Simulation summary

crystal  space group  system  theory  remark  result
NiSi  Pnma  Ag migration by the vacancy mechanism, on Si's site, paired with a vacancy of Si, axes b < a < c  RPBE on r²SCAN geometries  not checked against measurements  impurity–vacancy binding energy (positive if attractive) -0.09 eV
bare ruthenium(0001)  -  reaction Hf(NEtMe)4 → Hf(NEtMe)3* + NEtMe* (Hf(NEtMe)4 = tetrakis(ethylmethylamido)hafnium) at a full inhibitor layer of bis(dimethylamino)dimethylsilane (bound by SiMe2(NMe2)2 → SiC6H17N2* + ½ H2; 1.9 per nm²), less one molecule per cell,, supercell area 1.57 nm², p_gas = 10 Pa  transition-state theory on rev-vdW-DF2//r²SCAN+rVV10  not checked against measurements; an unconfirmed saddle; the product can fall back, so it assumes a further step that takes 1 s; with estimated vibrations  common logarithm of the net per-site reaction rate in s⁻¹ at 150 °C, competition from other reactions ignored -14.5; common logarithm of the net per-site reaction rate in s⁻¹ at 250 °C, competition from other reactions ignored -15.6; common logarithm of the net per-site reaction rate in s⁻¹ at 350 °C, competition from other reactions ignored -16.4
Ir  Fm-3m  C-H pair (interstitial C and interstitial H), 108-site supercell  RPBE on rescaled r²SCAN geometries  not checked against measurements  binding energy E_b in the most energetically favorable arrangement identified (positive values indicate attraction) -0.018 eV
am-Al₂O₃ with 7.2 F per nm² of surface  -  reaction Al* + F* + CH4(g) → Al(CH3)* + HF(g) at a top Al atom (originally bonded to 2 O and 2 F), simulation cell with a 1.11 nm² cross-section parallel to the surface  HSE06-D3(BJ)//r²SCAN+rVV10  not checked against measurements; one patch of a glass that a learned potential made; the surface is metastable, as it has a lower form  reaction energy of the ligand's uptake 1.74 eV
bromine-terminated silicon (100) in the 2×1 reconstruction (one Br at each end of every dimer)  -  one impact of a neutral 15 eV Ar atom, incident along the normal, aimed at a point 0.1 Å from the highest atom, which is Br, on a line that passes 0.10 Å from Br 2.1 Å above the top and 0.70 Å from Si at the top, slab at 0 K, at the moment of the greatest force on the projectile  r²SCAN+rVV10 on r²SCAN geometries  not checked against measurements; one trajectory, not a mean  relative potential energy (reference: substrate at rest, projectile far from the surface) 10.67 eV
gas-phase dissociative ionization e⁻ + SeMe(SMe) → Se(SMe)⁺ + CH3 + 2 e⁻  -  -  B2GP-PLYP-D3(BJ)//ωB97X-D3(BJ)  not checked against measurements  thermodynamic energy threshold E_thr at 0 K 10.66 eV
polar orthorhombic (Pca21) ZrO2 with Gd on 6.25% of the cation sites, Sc on 6.25% of the cation sites and compensating vacancies on 3.12% of the O sites  -  stress-free, one quasi-random Zr28Gd2Sc2O62 cell, single domain, axis 1 the long one and 3 along the polarization as counted from fluorite  r²SCAN+rVV10  not checked against measurements; a more distorted form of the stress-free polar phase is lower  elastic constant C44 72 GPa; elastic constant C55 67 GPa; elastic constant C66 97 GPa
solid Al(thf)Cl3  -  molecular crystal, space group P21, hypothetical packing copied from the Ga analogue  rev-vdW-DF2  this method missed its lab check on differences between like compounds  zero-point energy change on sublimation -1.9 kJ mol⁻¹
amorphous In-Zn oxide (In:Zn = 1:3)  -  O atom (bonded to 4 Zn; 3.49 Å from the defect) at an O vacancy holding one H (charge +1; as H on metal; the missing O was bonded to 4 Zn; nearest metals Zn at 1.7 Å, Zn at 2.0 Å, Zn at 2.4 Å, Zn at 2.6 Å and Zn at 3.4 Å)  r2SCAN  not checked against measurements; a learned potential made the glass; includes a lasting rearrangement of the glass; without the cell's charged background, about 0.2 eV higher per unit of positive charge; with the core hole its sign may differ  O 1s binding energy shift in the initial-state approximation, relative to the O mean in the pristine film -0.09 eV; initial-state ΔBE(O 1s) vs. the same atom without the defect -0.28 eV
SOCl₂ on an a-SiO₂ surface with an OH density of 4.1 nm⁻²  -  0.69 intact molecules per nm²  RPBE-D3//r²SCAN+rVV10  the same calculation in r2SCAN+rVV10 missed its lab check; one small patch, and a learned potential made the glass; the surface is metastable, as it has a lower form  E_ads (negative for stable adsorption) -0.62 eV
amorphous 1:1:2 indium-gallium-zinc oxide  -  Zn atom (bonded to 4 O; 3.95 Å from the defect) at interstitial H (charge -1; as H on metal; nearest metals In at 1.8 Å, In at 2.0 Å, In at 2.9 Å, Zn at 3.0 Å and Zn at 3.0 Å)  r2SCAN  such values missed their lab check; a learned potential made the glass; usually not the lowest form at this charge; includes a lasting rearrangement of the glass  ⁶⁷Zn quadrupole coupling C_Q (eQV_zz/h) -22.5 MHz; asymmetry η_Q of the quadrupole coupling tensor 0.87
TaN(001)/a-HfO₂/TaN(001) stack  -  interface #1  PBEsol  one small model of the interface; the same calculation in HSE06 failed its lab check  electron Schottky barrier height at the metal/oxide interface 0.73 eV
gaseous WF  -  name: tungsten monofluoride  binary-encounter-Bethe (BEB) theory on Hartree-Fock orbitals with an ωB97M-V threshold  not checked against measurements; its ionization threshold is unsure; Hartree-Fock's electronic state may differ from DFT's  Maxwell-averaged electron ionisation rate coefficient ⟨σv⟩ at T_e = 2 eV 4.9e-16 m³/s; Maxwell-averaged electron ionisation rate coefficient ⟨σv⟩ at T_e = 3 eV 2.9e-15 m³/s; Maxwell-averaged electron ionisation rate coefficient ⟨σv⟩ at T_e = 5 eV 1.4e-14 m³/s; Maxwell-averaged electron ionisation rate coefficient ⟨σv⟩ at T_e = 10 eV 5.7e-14 m³/s
a-TiO₂ with a surface OH coverage of 4.1 per nm²  -  reaction MoO2Br2 → MoO2Br* + Br*, cell footprint 1.46 nm²  ωB97M-V//r²SCAN+rVV10  not checked against measurements; one patch of a glass that a learned potential made  reaction energy to the adsorbed products, relative to the separated reactants -1.20 eV
dissociative electron ionisation of an isolated ReOBr molecule into ReBr⁺, atomic oxygen and 2 outgoing electrons  -  -  PBE0-D3(BJ)//ωB97X-D3(BJ)  not checked against measurements; includes a large, rough spin-orbit shift  thermodynamic energy threshold E_thr at 0 K 14.13 eV
atomic iodine on the cobalt/silicon-terminated CoSi(100) surface precovered with oxygen at 7.7 atoms/nm²  -  1.17 nm² of surface per periodic cell  rev-vdW-DF2  the surface itself rearranges; the layer rearranges into a lower form than its reference; the layer has a lower arrangement that the search missed  shortest I–Si bond length between adsorbate and surface 2.62 Å; shortest I–Co bond length between adsorbate and surface 2.65 Å
aqueous-phase ligand substitution step [PtCl₃(OH)₃]²⁻ + H⁺ + Cl⁻ ⇄ [PtCl₄(OH)₂]²⁻ + H₂O  -  -  DLPNO-CCSD(T)/CBS//B3LYP-D4 plus ωB97M-V/SMD solvation with no outer waters and a literature proton hydration energy  not checked against measurements, and ωB97M-V/SMD's mean absolute error on binding constants is 8.1 log units  log K value for the reaction at 25 °C 15.9
neutral Ca atom interacting with a neutral Rh atom in vacuum  -  spin-polarized (unrestricted), lowest state found  scalar-relativistic r²SCAN  -  2M_S at R = 2 Å 1
bare copper(111)  -  methoxo(methyl)bis(methylcyclopentadienyl)hafnium adsorbed on a full inhibitor layer of acetic acid (bound by AcOH → C2H3O2* + ½ H2; 6.7 per nm²), cell footprint 1.48 nm²  r²SCAN+rVV10  -  d_min(O_molecule–H_inhibitor) 2.62 Å; height of the precursor Hf atom above the topmost heavy atom of the undisturbed layer 3.9 Å; net molecular charge in the adsorbed state (Bader partitioning) 0.00 e
WF₆(g) + 3/2 SiH₂Cl₂(g) → W(s) + 3/2 SiF₄(g) + 3 HCl(g)  -  -  r²SCAN+rVV10//rev-vdW-DF2  this method missed its lab check, putting depositions too far uphill  ΔE_rxn (electronic) -2.88 eV; ΔG_rxn (200 °C, each gas at 1 bar) -4.05 eV; ΔG_rxn (300 °C, each gas at 1 bar) -4.28 eV; ΔG_rxn (400 °C, each gas at 1 bar) -4.52 eV
Hf₀.₅Zr₀.₅O₂:Ca (Pca2₁, 3.12% cation-site substitution, 1.56% of O sites vacant for charge balance)  -  (001) thin film, in-plane biaxial strain -1%, one Zr₁₆Hf₁₅CaO₆₃ quasirandom supercell, homogeneous ferroelectric switching along the Pbcm path in which O²⁻ penetrates the cation planes  r²SCAN+rVV10  -  average anion displacement relative to the cations 0.695 Å; Z* of an anion averaged over its travel -1.98 e
bixbyite In2O3  Ia-3  N on O's site, charge +3, spin 1, about C1 symmetry, nucleus: O with 1 N at 1.26 Å and 1 In at 2.37 Å, 1.26 Å from the atom with the most spin  HSE06  -  ¹⁷O A-tensor eigenvalue of smallest magnitude 26.9 MHz; intermediate-magnitude principal value of the ¹⁷O hyperfine tensor -47.1 MHz; ¹⁷O HFC principal value A_ii (greatest in magnitude) -59.9 MHz; core contribution to the ¹⁷O Fermi contact term 43.5 MHz
Mo-site W in the (112)[11̄0] symmetric tilt GB of MoSi₂ (C11b)  -  2.44 solutes per nm² of boundary  r²SCAN + Landauer transport  this method missed its lab check on pure metals' clean boundaries; the solute hardly binds there; the solute's site lies off the boundary plane; may not be converged; sensitive to the cell, as the crystal has few channels  solute-induced increase in specific grain boundary resistance 0.1 fΩ m²; resistance–area product (RA) 14.9 fΩ m²; mean reflection coefficient for electrons 65.9 %; area-normalised Landauer conductance, G/A 0.04426 ×10¹⁵ S/m²
rutile TiO₂ supercell (12 formula units) with 4 Mg and 8 Ta substituting for Ti atoms  -  lowest-energy configuration found, zero stress, space group P42/mnm, axes of the ideal rutile cell with a ≤ b  LDA  the same calculation in PBEsol on the r2SCAN+rVV10 structure missed its lab check  high-frequency dielectric constant along a 5.00; high-frequency dielectric constant along b 5.00; high-frequency relative permittivity parallel to the c axis 5.49